DFT results

We ran harmonic transition-state theory on RPBE//rev-vdW-DF2 on the reaction RhCp(CO)2* → Rh(CO)2* + (Cp)* on Rh(111) precovered with 1.9 (Cp) per nm² (supercell area of 1.57 nm²) (remark: DFT didn't follow the whole path; may be too fast, as any rise to the separated fragments isn't counted) and found that its log10 of the forward rate coefficient in s⁻¹ at 200 °C is -7.1, its log10 of the forward rate coefficient in s⁻¹ at 300 °C is -3.8, its log10 of the forward rate coefficient in s⁻¹ at 400 °C is -1.5 and its log10 of the reactive sticking probability at 300 °C, assuming no blocking by the layer is -14.2.

When antipolar orthorhombic Pbca Hf0.5Zr0.5O2 with a scandium cation fraction of 6.25% and a compensating oxygen-vacancy concentration of 1.56% of O sites (on a (111) polar-phase template at +3% epitaxial strain, in its own energetically favored orientation, one Hf15Zr15Sc2O63 quasirandom configuration) is calculated with DFT-r2SCAN (remark: not checked against measurements), the total energy relative to the ferroelectric orthorhombic (Pca2_1) film is 5.2 meV per formula unit.

When a Ga atom (bonded to 5 O; 2.68 Å from the defect) at an O vacancy (charge +2; the missing O was bonded to 3 In; nearest metals In at 2.2 Å, In at 2.5 Å, Ga at 2.7 Å, Zn at 2.7 Å and Zn at 2.8 Å) in amorphous 2:1:1 indium-gallium-zinc oxide is calculated with LAK on r2SCAN geometries (remark: such values missed their lab check; a learned potential made the glass; includes a lasting rearrangement of the glass), the ⁷¹Ga quadrupole coupling constant (C_Q) is 10.1 MHz.

When wurtzite GaN containing 25 at.% erbium relative to total cations (cell and ions relaxed to zero stress, single Ga36Er12N48 SQS cell) is calculated with r2SCAN+rVV10, the mean Ga charge state from Bader partitioning, positive for electron loss is 1.63 e, the mean Er charge state from Bader partitioning, positive for electron loss is 1.92 e and the mean N charge state from Bader partitioning, positive for electron loss is -1.70 e.